Simulation summary

1. Hg1 La1 (Pm3̄m, #221), with the lattice vectors of LaZn: rSCAN density of states within about 0.2 eV of the Fermi level 1.238 states/eV per atom, mean Fermi velocity 3.986 10⁵ m/s
2. YSc2InN4 (P2/m), +0.75% biaxial strain in the (001) plane: LAK volume 13 Å³/atom
3. Al2 Ga6 S2 Se3 Te3 (Pm, #6): r2SCAN+D3(BJ) volume 26 Å³/atom
4. Ge1 O8 Si1 Sn2 (P2/m, #10), biaxially strained by +1.5% in the (001) plane: PBEsol longest distance from O to its first shell of neighbours 2.284 Å, strain normal to the (001) plane -1.717 %
5. Ge1 O4 Ti1 (Pmn2₁, #31): PBEsol density 5.155 g/cm³, mean distance to the nearest neighbour 1.904 Å, lattice constant a 2.910 Å, lattice constant b 9.044 Å, lattice constant c 4.516 Å, mean distance from the Ti site to its 6 nearest neighbours 1.951 Å
6. C1 N2 Nb3 (P3̄m1, #164): MACE-MPA-0 (machine-learned potential) lowest optical phonon at the zone centre (negative if imaginary) -32.08 cm⁻¹
7. BaO2 (I4/mmm), on the lattice of SrO2: PBE+D3(BJ) calculated band gap 2.5 eV
8. Si2 Ti1 Zr1 (Pmn2₁, #31), biaxially strained by +2.4% in the (001) plane: PBE lattice constant a 3.818 Å, lattice constant b 6.932 Å, lattice constant c 5.119 Å, density 4.786 g/cm³, mean distance to the nearest neighbour 2.572 Å, shortest distance from Si to its first shell of neighbours 2.479 Å